compound & symmetry & case & functional & remark & result & experimental value \\
\hline
RbAu4Zn4 & I4/m & - & DFT (r2SCAN) & - & density 9.92 g/cm³; energy above competing phases 16 meV/atom; cohesive energy 2.54 eV/atom; states at Fermi level 0.31 per eV per atom & - \\
NaHf4N5 & Immm & - & DFT (PBEsol) & - & resistivity at 300 K of a square wire 8 nm wide 34.2 μΩ cm & - \\
CaCu₂Si & P2₁/c & - & DFT (r2SCAN) & - & density 4.90 g/cm³; energy above competing phases 34 meV/atom; cohesive energy 3.95 eV/atom; states at Fermi level 0.21 per eV per atom & - \\
Aurivillius-phase BaBi₂Ta₂O₉ & I4/mmm & - & DD-r2SCANH with spin-orbit coupling & - & computed band gap 3.5 eV & - \\
CeZr₇O₁₆ & P-4m2 & - & DFT (r2SCAN) & - & shear modulus 66 GPa; Young's modulus 177 GPa & - \\
Ca₃MnO₄ & R-3m & - & hybrid DFT (HSE06) & - & computed least direct gap 4.30 eV & - \\
Ba₈Nb₇O₂₄ & P3m1 & - & DFT (r2SCAN) & - & volume 14 Å³/atom & - \\
anti-NiAs-type NbN(10-10) & - & - & DFT (r2SCAN) & - & work function 3.7 eV & NbN (phase not stated): work function = 3.92 eV \\
SrMg₂N₂ & P-3m1 & carriers: electrons & hybrid DFT (HSE06) & - & least vertical distance from the electrons' band to the next, near its edge, in HSE06 without spin-orbit coupling, up to 5 eV 2.34 eV & - \\
Pt₃Sb₂ & Ibam & - & optB86b-vdW & - & computed band gap 0.0 eV & - \\
orthorhombic ZnSiN₂ & Pna2₁ & wavelength: 248, thickness: 2000, diameter: 80, bias: 5, gap: HSE06, bands: semilocal, electron mobility: 10000 & a device simulation on DFT inputs & with an input set by hand & mobility of electrons in the photodiode 10000 cm²/(V s) & - \\
Nd3Rh3Si & C2/m & (20-1) surface & DFT (r2SCAN) & - & work function 2.6 eV & - \\